DFT results

When H-doped Σ11 (113)[1-10] symmetric tilt grain boundary in bcc Mo (1 solute atom per 0.99 nm²) is calculated with RPBE (remark: the same calculation in r2SCAN missed its lab check), the segregation energy at the most stable site, relative to an interstitial site in bulk Mo (negative = favorable segregation) is -0.87 eV.